MgZnO2 [R-3m], -1.5% uniaxial strain along [11-20] by r2SCAN => static permittivity 15.5